Calculated properties

We ran optB88-vdW//r²SCAN+rVV10 on the reaction RuO4 → RuO3* + O* at a full inhibitor layer of 3-hexyne (bound by hexyne → C6H9* + ½ H2; 3.2 per nm²) on pristine Ru(0001) (1.57 nm² cell) (remark: not checked against measurements) and found that its final-state energy with products adsorbed, relative to reactants at infinite separation is -3.31 eV.